DFT results

r2SCAN, with independent particles run on Ba2Sb3As (Pm) finished: film extinction coefficient at 365 nm = 2.27, film n at 365 nm = 2.94
r2SCAN, with independent particles run on Y3MgN (Pm-3m) finished: film extinction coefficient at 365 nm = 2.43, film n at 365 nm = 1.98
r2SCAN, with independent particles run on YAlSi (P63/mmc) finished: film extinction coefficient at 365 nm = 2.36, film n at 365 nm = 2.81
r2SCAN, with independent particles run on Re3OsCu (P-3m1) finished: film extinction coefficient at 365 nm = 3.49, film n at 365 nm = 3.43
r2SCAN with the gap of HSE06, with independent particles run on DySb3Se6 (P21/m) finished: film extinction coefficient at 365 nm = 2.84, film n at 365 nm = 3.49
r2SCAN, with independent particles run on niobium digermanide (P6222) finished: film extinction coefficient at 365 nm = 3.06, film n at 365 nm = 3.34
r2SCAN, with independent particles run on HfTiO (Cmmm) finished: film extinction coefficient at 365 nm = 2.26, film n at 365 nm = 2.34
r2SCAN, with independent particles run on HfRe2B (Cmcm) finished: film extinction coefficient at 365 nm = 2.96, film n at 365 nm = 3.58
r2SCAN+rVV10 with the gap of HSE06, with independent particles run on zinc-blende manganese monotelluride finished: film extinction coefficient at 365 nm = 0.66, film n at 365 nm = 3.71
r2SCAN, with independent particles run on TiW3Cu (P4/nmm) finished: film extinction coefficient at 365 nm = 2.95, film n at 365 nm = 3.01
r2SCAN, with independent particles run on MgHfPt2Sb2 (I-42d) finished: film extinction coefficient at 365 nm = 2.24, film n at 365 nm = 3.52
r2SCAN, with independent particles run on LaOs2B2 (Fddd) finished: film extinction coefficient at 365 nm = 2.28, film n at 365 nm = 3.28
r2SCAN+rVV10 with the gap of HSE06, with independent particles run on half-Heusler HfRhBi finished: film extinction coefficient at 365 nm = 2.63, film n at 365 nm = 4.11
r2SCAN, with independent particles run on Y5NiSe4 (I4/m) finished: film extinction coefficient at 365 nm = 1.13, film n at 365 nm = 2.47
r2SCAN with the gap of HSE06, with independent particles run on beta-manganese(IV) oxide (P42/mnm) finished: film extinction coefficient at 365 nm = 0.83, film n at 365 nm = 3.75
r2SCAN, with independent particles run on TaNb3N4 (P-6m2) finished: film extinction coefficient at 365 nm = 2.14, film n at 365 nm = 3.88
r2SCAN, with independent particles run on Ca3LaGe4 (Pmm2) finished: film extinction coefficient at 365 nm = 2.64, film n at 365 nm = 2.93
r2SCAN+U with the gap of HSE06, with independent particles run on WReO4 (P21212) finished: film extinction coefficient at 365 nm = 1.57, film n at 365 nm = 3.08
r2SCAN, with independent particles run on InGaAl2Bi3As (Cm) finished: film extinction coefficient at 365 nm = 2.49, film n at 365 nm = 3.88
r2SCAN+rVV10 with the gap of HSE06, with independent particles run on NaLi7Mg4Cd4Bi8 (I-4m2) finished: film extinction coefficient at 365 nm = 2.37, film n at 365 nm = 3.98
r2SCAN, with independent particles run on W4NiP5 (P63/mmc) finished: film extinction coefficient at 365 nm = 2.20, film n at 365 nm = 3.20
r2SCAN, with independent particles run on CaAl2Si2 (P-3m1) finished: film extinction coefficient at 365 nm = 3.19, film n at 365 nm = 3.62
r2SCAN+rVV10 with the gap of HSE06, with independent particles run on Cd2SbAs3 (C2) finished: film extinction coefficient at 365 nm = 3.06, film n at 365 nm = 3.59
r2SCAN with the gap of HSE06, with independent particles run on MgPd3O7 (P-1) finished: film extinction coefficient at 365 nm = 1.19, film n at 365 nm = 3.67